Calculations on a 2D slab of dithallium oxide in R-3m (1 layer) with DFT (LDA) yield a mean electron effective mass of 0.09 electron masses.
Calculations on Ba4Hf2ZrTiS12 in I4mm with DFT-r2SCAN yield a mean electron effective mass of 0.29 electron masses.
Calculations on trilithium niobate in Pmn21 with r2SCAN+D3(BJ)-ATM yield a mean electron effective mass of 3.44 electron masses.
Calculations on a sheet of 2H-WS2 in P63/mmc (1 layer) with r2SCAN+rVV10 yield a mean electron effective mass of 0.30 electron masses.
With DFT-r2SCAN, we obtain for ScInZnSe3 in Cmcm (remark: doubtful) a mean electron effective mass of 0.79 electron masses.
Calculations on MgAl2Se2S2 in C2 with SCAN yield a mean electron effective mass of 0.25 electron masses.
With BEEF-vdW, we obtain for Ba2HfSe4 in I4/mmm a mean electron effective mass of 0.24 electron masses.
Calculations on ScSb3Se4S2 in Pm with GLLB-SC yield a mean electron effective mass of 0.35 electron masses.
With DFT (LDA), we obtain for Zn3TeSe2 in I212121 a mean electron effective mass of 0.07 electron masses.
Calculations on a sheet of HfSeH2 in R-3m (3 layers) with TASK yield a mean electron effective mass of 0.69 electron masses.
With DFT-r2SCAN, we obtain for ZnGeN2 in I-42d a mean electron effective mass of 0.18 electron masses.
With TPSS, we obtain for BiSb7O14 in P1 a mean electron effective mass of 0.88 electron masses.
Calculations on BaSr3Pd4Te4 in C2 with DFT-r2SCAN (remark: doubtful) yield a mean electron effective mass of 0.61 electron masses.
With PBEsol+D3(BJ), we obtain for K2CdGeSe3S in Cm a mean electron effective mass of 0.51 electron masses.
Calculations on Ga5AlP2As4 in Cm with DFT-r2SCAN yield a mean electron effective mass of 0.11 electron masses.
Calculations on a 2D slab of As2OS2 in P1 (1 layer) with r2SCAN+rVV10 yield a mean electron effective mass of 0.70 electron masses.
With DFT-PBEsol, we obtain for GaAl4P2As3 in Imm2 (remark: doubtful) a mean electron effective mass of 0.37 electron masses.
With r2SCAN+D3(BJ), we obtain for ScSe2 in P-1 a mean electron effective mass of 0.46 electron masses.
Calculations on CsICl6 in R-3m with DFT-r2SCAN (remark: doubtful) yield a mean electron effective mass of 0.83 electron masses.
Calculations on a 2D slab of SrPb2O2Cl2 in C2/m (2 layers) with HISS yield a mean electron effective mass of 0.52 electron masses.
With r2SCAN+SOC, we obtain for KIrSe2 in R-3m a mean electron effective mass of 0.36 electron masses.
Calculations on Mg2SnSiAs4 in I-4 with LDA (VWN) yield a mean electron effective mass of 0.08 electron masses.
Calculations on ordered GaTe0.25S0.75 in Cm with PBEsol+D3(BJ) yield a mean electron effective mass of 0.19 electron masses.
Calculations on a 2D slab of PbZnSeTe in P3m1 (1 layer) with rVV10 yield a mean electron effective mass of 0.16 electron masses.
Calculations on a 2D slab of hafnium molybdate in P-3m1 (1 layer) with DFT-HSE06 yield a mean electron effective mass of 0.68 electron masses.
With MS1, we obtain for PbSn4S5 in I4 a mean electron effective mass of 0.21 electron masses.
With DFT-r2SCAN, we obtain for Sr2TaNO3 in Cmcm (remark: doubtful) a mean electron effective mass of 0.30 electron masses.
With DFT (LDA), we obtain for Y2SSe2 in Immm a mean electron effective mass of 0.40 electron masses.
Calculations on SrAg2SeTe in P3m1 with DFT-PBEsol (remark: doubtful: the gap is so narrow that the bands may be inverted) yield a mean electron effective mass of 0.07 electron masses.
With DFT-PBEsol, we obtain for Mn2Ta2O7 in C2/m (remark: not the ground state; doubtful) a mean electron effective mass of 1.52 electron masses.
With DFT-r2SCAN, we obtain for Cd3SSeTe in P63mc a mean electron effective mass of 0.11 electron masses.
Calculations on Ga4GeSb2Te in I-42m with HISS (remark: doubtful) yield a mean electron effective mass of 0.06 electron masses.